DFT results

LaZrCo2Sn2 (space group P-3m1) by r²SCAN -> cell volume per atom 21 Å³/atom